PBE0 gives Rb₂PdSe₂ in Immm, #71 a volume of 29.8 Å³/atom.
rVV10 gives RuGe in Pnma, #62 a volume of 15.5 Å³/atom.
PBEsol predicts that VMnIrPt in Pmmm, #47 (remark: doubtful) has a volume of 13.2 Å³/atom.
PBEsol gives InGaB2N4 in I-42m (at 1.5 GPa) a volume of 9.1 Å³/atom.